Simulation summary

[harmonic transition-state theory on optB88-vdW//rev-vdW-DF2] the reaction cyclo[C(CH2)CHCHCHCH]* + O* → cyclo[C(CH)CHCHCHCH]* + OH* on Rh(100) (remark: the same calculation in rev-vdW-DF2 missed its lab check on barriers): log10 of the forward rate constant in s⁻¹ (200 °C, per site at unit coverages) = -1.9, log10 of the forward rate constant in s⁻¹ (300 °C, per site at unit coverages) = 0.6, log10 of the forward rate constant in s⁻¹ (400 °C, per site at unit coverages) = 2.4, log10 of the backward rate constant in s⁻¹ (300 °C, per site at unit coverages) = 3.5
[harmonic transition-state theory on rev-vdW-DF2] CO release from adsorbed Ir(acac)(CO)2, leaving Ir(acac)(CO)* and CO*, over Ir(111) at a precoverage of 5.6 NH per nm², 1.61 nm² cell, acac: acetylacetonate (remark: this method missed its lab check on clean surfaces' barriers; the layer has a lower arrangement that the search missed; the search may have missed a lower arrangement of the layer; may be too fast, as any rise to the separated fragments isn't counted): log10 of the forward rate constant in s⁻¹ (200 °C) = 5.3, log10 of the forward rate constant in s⁻¹ (300 °C) = 6.7, log10 of the forward rate constant in s⁻¹ (400 °C) = 7.7, log10 of the reaction probability per collision from the gas (300 °C, if the layer doesn't block it) = 0.0
[harmonic transition-state theory on r²SCAN+rVV10//rev-vdW-DF2] MoO2I2* → MoOI2* + O* on Mo(110) already carrying 10.7 × 10¹⁴ CO/cm², A = 1.12 nm² (remark: the same calculation in rev-vdW-DF2 missed its lab check on clean surfaces' barriers; the layer rearranges into a higher form than its reference, and a lower one may exist; the saddle has no imaginary mode on a rigid slab; may be too fast, as any rise to the separated fragments isn't counted): log10 of the forward rate constant in s⁻¹ (200 °C) = 4.5, log10 of the forward rate constant in s⁻¹ (300 °C) = 5.9, log10 of the forward rate constant in s⁻¹ (400 °C) = 6.9
[harmonic transition-state theory on RPBE//rev-vdW-DF2] the reaction SiH2I2* → SiH2I* + I* on Si-terminated C54-TiSi2(111) precovered with 5.9 I per nm², 1.36 nm² cell (remark: the layer has a lower arrangement that the search missed; the surface itself rearranges; the reactant is unbound in this method, so this means little): log10 of the forward rate constant in s⁻¹ (200 °C) = -10.5, log10 of the forward rate constant in s⁻¹ (300 °C) = -6.6, log10 of the forward rate constant in s⁻¹ (400 °C) = -3.9
[harmonic transition-state theory on rev-vdW-DF2] reaction H2* + F* → HF* + H* on Al-terminated D023-ZrAl3(110) (remark: this method missed its lab check on barriers; no saddle was found on the path): log10 of the forward rate constant in s⁻¹ (200 °C, per site at unit coverages) = -5.4, log10 of the forward rate constant in s⁻¹ (300 °C, per site at unit coverages) = -2.5, log10 of the forward rate constant in s⁻¹ (400 °C, per site at unit coverages) = -0.5, log10 of the backward rate constant in s⁻¹ (300 °C, per site at unit coverages) = 12.1
[harmonic transition-state theory on RPBE//rev-vdW-DF2] the reaction Ru(acac)2(CO)2* → Ru(acac)(CO)2* + acac* on Al-terminated RuAl(100), acac: acetylacetonate (remark: the barrier may be far too high, as the path may not begin at the reactant's lowest pose): log10 of the forward rate constant in s⁻¹ (200 °C) = 3.2, log10 of the forward rate constant in s⁻¹ (300 °C) = 4.9, log10 of the forward rate constant in s⁻¹ (400 °C) = 6.2
[harmonic transition-state theory on r²SCAN+rVV10//rev-vdW-DF2] the reaction Ru(chd)* → Ru(cyclo[CH2CHCHCHCHCH])* + H* on Ru(10-15) precovered with 13.3 O per nm², 1.35 nm² cell, chd: 1,3-cyclohexadiene (remark: the same calculation in rev-vdW-DF2 missed its lab check on clean surfaces' barriers; the layer rearranges into a higher form than its reference, and a lower one may exist; the barrier may be too high, as the path starts above the reactants' lowest state; the search may have missed a lower arrangement of the layer; the barrier may be too low, as DFT didn't follow the whole path): log10 of the forward rate constant in s⁻¹ (200 °C) = 6.2, log10 of the forward rate constant in s⁻¹ (300 °C) = 7.5, log10 of the forward rate constant in s⁻¹ (400 °C) = 8.4, log10 of the backward rate constant in s⁻¹ (300 °C, per site at unit coverages) = 11.5
[harmonic transition-state theory on optB88-vdW//rev-vdW-DF2] SiBr2N(CH3)2(ads) → SiBrN(CH3)2(ads) + Br(ads) on HfSi(210) (Si termination, b < c < a setting) (remark: the same calculation in rev-vdW-DF2 missed its lab check on barriers; a bond is so stretched that an adsorbate may be little more than its pieces; no saddle was found on the path): log10 of the forward rate constant in s⁻¹ (200 °C) = 12.9, log10 of the forward rate constant in s⁻¹ (300 °C) = 13.0, log10 of the forward rate constant in s⁻¹ (400 °C) = 13.0
[harmonic transition-state theory on rev-vdW-DF2] elementary step Al(CH3CH(CH2)CH3)(C5H5)* -> Al(CH3CH(CH2)CH3)* + C5H5* over Al-terminated NiAl(100) (remark: this method missed its lab check on barriers; an adsorbate's ring lies on the surface, and has nearly left its metal; no saddle, as the path falls straight to the products): log10 of the forward rate constant in s⁻¹ (200 °C) = 10.4, log10 of the forward rate constant in s⁻¹ (300 °C) = 10.9, log10 of the forward rate constant in s⁻¹ (400 °C) = 11.4
[harmonic transition-state theory on RPBE//rev-vdW-DF2] SiBr2Cl2* → SiBrCl2* + Br* on the Mo/Si-terminated (110) surface of tetragonal MoSi2 (remark: the saddle has no imaginary mode on a rigid slab; the barrier may be too low, as DFT didn't follow the whole path): log10 of the forward rate constant in s⁻¹ (200 °C) = 9.9, log10 of the forward rate constant in s⁻¹ (300 °C) = 10.4, log10 of the forward rate constant in s⁻¹ (400 °C) = 10.7, log10 of the backward rate constant in s⁻¹ (300 °C, per site at unit coverages) = 5.3, log10 of the reaction probability per collision from the gas (300 °C) = -0.5
[harmonic transition-state theory on rev-vdW-DF2] the reaction Hf(MeCp)(NH2)* → Hf(NH2)* + (MeCp)* on Hf/N-terminated HfN(100) (remark: this method missed its lab check on barriers): log10 of the forward rate constant in s⁻¹ (200 °C) = -7.1, log10 of the forward rate constant in s⁻¹ (300 °C) = -3.6, log10 of the forward rate constant in s⁻¹ (400 °C) = -1.1, log10 of the backward rate constant in s⁻¹ (300 °C, per site at unit coverages) = 7.6
[harmonic transition-state theory on r²SCAN+rVV10//rev-vdW-DF2] reaction Al(hfac)I* → Al(hfac)* + I* on Al/Cu-terminated θ-CuAl2(101), hfac: hexafluoroacetylacetonate (remark: the same calculation in rev-vdW-DF2 missed its lab check on barriers): log10 of the forward rate constant in s⁻¹ (200 °C) = 10.6, log10 of the forward rate constant in s⁻¹ (300 °C) = 11.0, log10 of the forward rate constant in s⁻¹ (400 °C) = 11.2, log10 of the backward rate constant in s⁻¹ (300 °C, per site at unit coverages) = 10.4